| Compound | Symmetry | System | Method | Result |
|---|---|---|---|---|
| BiIrTi6 | Pm-3 | at a pressure of 6 GPa | HSE06 hybrid DFT | density of states within about 0.2 eV of the Fermi level 0.493 states/eV per atom |
| RuK2F6 | P-3m1 | - | SevenNet-l3i5 (machine-learned potential) | volume 16 Å³ per atom |